* Al₆BAs₇ (#160), neutral B vacancy, 56-atom cell: r²SCAN+D4 net μ_spin per cell 1 μB, maximum site-projected spin moment 0.101 μB
* Ba₂Ga₄PSe₇ (#3), far pair: DFT-PBEsol (remark: doubtful: the moment doesn't fit the electron count, so bands are partly filled on this k-mesh) net μ_spin per cell 1.376 μB, maximum site-projected spin moment 0.288 μB